Computed values

Q: What does PET-OMat-S (machine-learned potential) give for CSe₂ (P6₃/mmc, #194) (remark: doubtful: it includes the strain energy of another functional's geometry)?
A: The E − E(Cmce) is 915.3 meV per atom.